First-principles data

When the aqueous equilibrium C2H9N2⁺ ⇌ C2H8N2 + H⁺ (ligand, in any protonation state: ethylenediamine) is calculated with ωB97M-V/SMD//B3LYP-D4 with no outer waters and a literature proton hydration energy (remark: this method missed its lab check; the method's mean absolute error on like measurements is 3.0 log units), the pKa value at 25 °C is 8.3 and the standard Gibbs free energy change for the reaction at 25 °C is 47.2 kJ mol⁻¹.
We ran ωB97M-V/SMD//B3LYP-D4 with no outer waters and a literature proton hydration energy on the acid dissociation [FeCl(H2O)5]⁺ ⇌ [FeCl(OH)(H2O)4] + H⁺ in water (remark: this method missed its lab check; the method's mean absolute error on like measurements is 4.1 log units) and found that its pKa value at 25 °C is 9.1 and its standard Gibbs free energy change for the reaction at 25 °C is 52.0 kJ mol⁻¹.